Computed values

ordered OsGe$_{0.25}$Si$_{0.75}$ (space group R3) by LDA (remark: doubtful) → mean electron effective mass 1.30 electron masses